First-principles data

We ran r2SCAN on an O atom (bonded to 2 In and 2 Ga; 3.15 Å from the defect) at interstitial H (charge -1; as a hydroxyl; nearest metals Ga at 2.6 Å, In at 2.7 Å, Ga at 2.8 Å, Ga at 2.9 Å and Ga at 3.2 Å) in amorphous In-Ga oxide (In:Ga = 1:5) (remark: such values missed their lab check; a learned potential made the glass; metals trap two of the electrons, and in HSE06 such forms are almost never as stable as charge +1; includes a lasting rearrangement of the glass) and found that its quadrupole coupling C_Q of ¹⁷O is -1.49 MHz and its field-gradient asymmetry η is 0.84.
We ran HSE06 on r²SCAN geometries on an O atom (bonded to 1 In and 2 Ga; to 2 In and 2 Ga without the defect; 2.35 Å from the defect) at an O vacancy (charge +2; the missing O was bonded to 1 In and 2 Ga; nearest metals In at 1.9 Å, Ga at 2.5 Å, Ga at 2.6 Å, Ga at 3.0 Å and Ga at 3.3 Å) in amorphous oxide with a metal composition of In:Ga:Zn = 2:3:1 (remark: such values missed their lab check; a learned potential made the glass) and found that its quadrupole coupling C_Q of ¹⁷O is 5.26 MHz.
When an O atom (bonded to 1 In and 2 Zn; to 1 In and 3 Zn without the defect; 2.85 Å from the defect) at an O vacancy holding one H (charge -1; as H on metal; the missing O was bonded to 1 In and 3 Zn; nearest metals Zn at 1.6 Å, Zn at 1.9 Å, In at 2.1 Å, Zn at 2.5 Å and Zn at 3.1 Å) in amorphous In-Zn oxide (In:Zn = 1:5) is calculated with r2SCAN (remark: such values missed their lab check; a learned potential made the glass; it may ionize in a larger cell; metals trap two of the electrons, and in HSE06 such forms are almost never as stable as charge +1), the quadrupole coupling C_Q of ¹⁷O is 4.38 MHz and the field-gradient asymmetry η is 0.41.
When an O atom (bonded to 1 Ga and 2 Zn; 3.68 Å from the defect) at an O vacancy (charge 0; the missing O was bonded to 1 Ga and 2 Zn; nearest metals Ga at 1.5 Å, Zn at 1.5 Å, Zn at 2.1 Å, Ga at 3.2 Å and Zn at 3.4 Å) in amorphous Ga-Zn-O with Ga:Zn = 1:2 is calculated with HSE06 on r²SCAN geometries (remark: such values missed their lab check; a learned potential made the glass; the sign means little, as η is near 1), the quadrupole coupling C_Q of ¹⁷O is -4.44 MHz.
We ran LAK on r²SCAN geometries on an O atom (bonded to 4 In; 2.65 Å from the defect) at an O vacancy with one H 2.8 Å away (charge -1; as H on metal; the missing O was bonded to 4 In; the metals nearest to the vacant site are In at 1.8 Å, In at 2.1 Å, In at 2.1 Å, In at 2.6 Å and In at 3.7 Å) in a-In2O3 (remark: such values missed their lab check; a learned potential made the glass; it may ionize in a larger cell; metals trap two of the electrons, and in HSE06 such forms are almost never as stable as charge +1; the sign means little, as η is near 1) and found that its quadrupole coupling C_Q of ¹⁷O is -2.41 MHz.
When an O atom (bonded to 1 In and 3 Zn; 3.07 Å from the defect) at an O vacancy (charge +2; the missing O was bonded to 1 In and 2 Zn; nearest metals Zn at 2.0 Å, Zn at 2.1 Å, In at 2.3 Å, Zn at 3.2 Å and In at 3.6 Å) in amorphous In-Zn oxide (In:Zn = 5:1) is calculated with LAK on r²SCAN geometries (remark: such values missed their lab check; a learned potential made the glass), the quadrupole coupling C_Q of ¹⁷O is -3.14 MHz.
We ran HSE06 on r²SCAN geometries on an O atom (bonded to 1 Ga and 3 Zn; 2.39 Å from the defect) at an O vacancy holding two H (charge 0; as two H on metals; the missing O was bonded to 2 Ga and 1 Zn; nearest metals Ga at 1.7 Å, Ga at 1.9 Å, Zn at 2.0 Å, Zn at 3.0 Å and Ga at 3.1 Å) in amorphous Ga-Zn-O with Ga:Zn = 2:1 (remark: such values missed their lab check; a learned potential made the glass) and found that its quadrupole coupling C_Q of ¹⁷O is 2.36 MHz.
We ran HSE06 on r²SCAN geometries on an O atom (bonded to 2 In, 1 Ga and 1 Zn; 2.88 Å from the defect) at an O vacancy holding one H (charge -1; as H on metal; the missing O was bonded to 2 In and 2 Zn; nearest metals Zn at 1.8 Å, Zn at 1.9 Å, In at 2.4 Å, In at 3.1 Å and Zn at 3.5 Å) in amorphous oxide with a metal composition of In:Ga:Zn = 2:1:3 (remark: such values missed their lab check; a learned potential made the glass; the structure isn't a minimum in HSE06; it may ionize in a larger cell; metals trap two of the electrons, and in HSE06 such forms are almost never as stable as charge +1) and found that its quadrupole coupling C_Q of ¹⁷O is 2.26 MHz.